{"compound": "Hf3SnC", "space_group": "Pm-3m, #221", "method": "HSE06", "remark": "doubtful: it includes the strain energy of another functional's geometry", "formation energy [eV per atom]": -0.47}
{"compound": "ErIrSi3", "space_group": "I4mm, #107", "method": "PBEsol", "formation energy [eV per atom]": -0.83}
{"compound": "MoZn", "space_group": "P2_1/m, #11", "method": "r2SCAN", "formation energy [eV per atom]": 0.05}
{"compound": "LaSc2F3At6", "space_group": "Cm, #8", "method": "MS2", "remark": "doubtful: it includes the strain energy of another functional's geometry", "formation energy [eV per atom]": -2.16}
{"compound": "BaNiBr6", "space_group": "R-3m, #166", "method": "LDA", "formation energy [eV per atom]": -1.28}
{"compound": "SrCaMgN6C6O6", "space_group": "R3, #146", "method": "PBEsol", "formation energy [eV per atom]": -1.27}
{"compound": "La4TeSe3At4", "space_group": "Cm, #8", "method": "r2SCAN+D3(BJ)", "formation energy [eV per atom]": -2.00}
{"compound": "Zr3Se5Te", "space_group": "P3m1, #156", "method": "r2SCAN+rVV10", "formation energy [eV per atom]": -1.49}
{"compound": "BaCdAgGe2", "space_group": "I-4m2, #119", "method": "PBEsol", "formation energy [eV per atom]": -0.41}
{"compound": "ZrTeS4", "space_group": "P2/m, #10", "method": "LDA", "remark": "doubtful: it includes the strain energy of another functional's geometry", "formation energy [eV per atom]": -0.85}
{"compound": "HfZrB4", "space_group": "P6/mmm, #191", "method": "PBEsol", "formation energy [eV per atom]": -1.09}
{"compound": "Sn2PtS5Se", "space_group": "P3m1, #156", "method": "RPA@r2SCAN", "formation energy [eV per atom]": -0.52}